Simulation summary

[HSE06 on r²SCAN geometries] low-density non-crystalline InGaZnO4 (mass density 5.53 g/cm³), O atom (bonded to 1 In and 2 Ga; to 1 In, 2 Ga and 1 Zn without the defect; 3.49 Å from the defect) at an O vacancy (charge +2; the missing O was bonded to 2 In and 1 Ga; nearest metals In at 2.5 Å, Ga at 3.0 Å, In at 3.0 Å, Zn at 3.1 Å and In at 3.3 Å) (remark: such values missed their lab check; a learned potential made the glass): nuclear quadrupole coupling constant C_Q of ¹⁷O = 3.87 MHz